We ran GW (G0W0@r2SCAN) on SrAgSF (P4/nmm, No. 129) and found that its computed minimum direct band gap is 2.65 eV, its renormalisation factor Z at the valence-band maximum is 0.77, its quasi-particle pole strength at the conduction band bottom is 0.81, its computed E_g^SOC is 2.64 eV and its computed SOC-corrected minimum direct gap is 2.64 eV.
We ran HSE06 on Na3InCr2O6 (C2/m, No. 12) and found that its computed minimum direct band gap is 4.82 eV.